Calculations on N-site-doped AlN (P63mc, [As]/([As]+[N]) = 2.78%, N_As = 1.3×10²¹ cm⁻³) (without spin-orbit coupling, periodic arrangement of neutral dopant atoms, undoped bulk r2SCAN cell dimensions) with HSE06 on r2SCAN geometries (remark: not checked against measurements) yield a cell volume times rms matrix element of the dopant potential between conduction states separated by 0.63 Å⁻¹ and lying 0.80 eV from the band edge of 68 eV Å³.
With LAK on r2SCAN geometries, we obtain for GaSb (space group F-43m) doped with 5.5×10²⁰ cm⁻³ S occupying 3.12% of the Sb sublattice (periodic doping, neutral charge state, lattice vectors held at pristine r2SCAN+rVV10 values, SOC off) (remark: not checked against measurements) a cell volume times rms matrix element of the dopant potential between conduction states separated by 0.89 Å⁻¹ and lying 0.14 eV from the band edge of 220 eV Å³.
With HSE06 on r2SCAN geometries, we obtain for InN:Si (P6₃mc) with [Si] = 8.9×10²⁰ cm⁻³ (2.78% of In sites) (without spin-orbit coupling, periodic arrangement of neutral dopant atoms, undoped bulk r2SCAN cell dimensions) (remark: not checked against measurements) a cell volume times rms matrix element of the dopant potential between conduction states separated by 0.55 Å⁻¹ and lying 1.44 eV from the band edge of 25 eV Å³.
Calculations on InAs (F-43m) with 6.25% of the As atoms replaced by Sb (1.1×10²¹ cm⁻³) (periodic doping, neutral charge state, lattice vectors held at pristine r2SCAN+rVV10 values, SOC off) with HSE06 on r2SCAN geometries (remark: not checked against measurements) yield a cell volume times rms matrix element of the dopant potential between conduction states separated by 1.03 Å⁻¹ and lying 1.19 eV from the band edge of 48 eV Å³.
With TASK on r2SCAN geometries, we obtain for Zn2SnO4 (P4122) doped with Zr on 6.25% of the Sn sites (7.7×10²⁰ cm⁻³) (without spin-orbit coupling, periodic arrangement of neutral dopant atoms, undoped bulk r2SCAN cell dimensions) (remark: not checked against measurements) a cell volume times rms matrix element of the dopant potential between conduction states separated by 0.63 Å⁻¹ and lying 1.11 eV from the band edge of 64 eV Å³.
With HSE06 on r2SCAN geometries, we obtain for crystalline InGaZnO4 (R3m) at a substitutional I doping level of 1.4×10²¹/cm³ (O-site fraction 2.78%) (layered crystal, Ga and Zn never sharing a layer, neutral dopant supercell, site bonded to 1 Ga and 3 Zn, cell not relaxed after doping (undoped r2SCAN lattice), no spin-orbit) (remark: not checked against measurements) a cell volume times rms matrix element of the dopant potential between conduction states separated by 0.73 Å⁻¹ and lying 1.51 eV from the band edge of 42 eV Å³.
Calculations on α-Ga2O3:Nb (R-3c) with 1.56% of Ga replaced by Nb (6.5 × 10^20 cm^-3) (without spin-orbit coupling, periodic arrangement of neutral dopant atoms, undoped bulk r2SCAN cell dimensions) with TASK on r2SCAN geometries (remark: not checked against measurements) yield a cell volume times rms matrix element of the dopant potential between conduction states separated by 0.59 Å⁻¹ and lying 1.04 eV from the band edge of 36 eV Å³.